Calculated properties

| crystal | symmetry | theory | remark | formation energy [eV/atom] |
|---|---|---|---|---|
| Cs<sub>2</sub>PbBr<sub>4</sub> | C2/m, #12 | LDA | doubtful: it includes the strain energy of another functional's geometry | -1.66 |
| ZrTa7C4 | P3m1 | PBEsol | - | -0.64 |